Calculated properties

InGaZnO4 quenched into the amorphous state at 3 K ps⁻¹, O atom (bonded to 1 In and 3 Zn at 1.98 to 2.14 Å), defect-free, quenched sample 1; r²SCAN (remark: such values missed their lab check; a learned potential made the glass); ¹⁷O QCC (C_Q): -1.55 MHz; asymmetry parameter of the nuclear quadrupole interaction: 0.39